crystal  space group  functional  elastic shear modulus [GPa]  modulus of elasticity in tension [GPa]
KGdRu3Si2As  P4/nmm, #129  r2SCAN meta-GGA  21  53
Zr2Re7N14  Amm2, #38  r2SCAN meta-GGA  111  287